Calculated properties

According to harmonic transition-state theory on rev-vdW-DF2, the reaction CH2C(CH2)CH2O* + O* → CH2C(CH2)CHO* + OH* on Ru(10-11) (remark: this method missed its lab check on barriers) has a log10 of the forward rate constant in s⁻¹ (200 °C, per site at unit coverages) of -2.4, a log10 of the forward rate constant in s⁻¹ (300 °C, per site at unit coverages) of 0.3, a log10 of the forward rate constant in s⁻¹ (400 °C, per site at unit coverages) of 2.2 and a log10 of the backward rate constant in s⁻¹ (300 °C, per site at unit coverages) of -0.4.
At the harmonic transition-state theory on rev-vdW-DF2 level, the loss of one Br atom from adsorbed MoO2Br to the Mo(321) surface, leaving MoO2* and Br* (remark: this method missed its lab check on barriers) shows a log10 of the forward rate constant in s⁻¹ (200 °C) of 11.6, a log10 of the forward rate constant in s⁻¹ (300 °C) of 11.8, a log10 of the forward rate constant in s⁻¹ (400 °C) of 11.9 and a log10 of the backward rate constant in s⁻¹ (300 °C, per site at unit coverages) of 4.5.
At the harmonic transition-state theory on RPBE//rev-vdW-DF2 level, N2H4(ads) → NH2NH(ads) + H(ads) on Rh(111) at a NH precoverage of 4.0 nm⁻² (periodic surface cell of 1.01 square nanometres) shows a log10 of the forward rate constant in s⁻¹ (200 °C) of 2.6, a log10 of the forward rate constant in s⁻¹ (300 °C) of 4.3, a log10 of the forward rate constant in s⁻¹ (400 °C) of 5.4 and a log10 of the backward rate constant in s⁻¹ (300 °C, per site at unit coverages) of 4.9.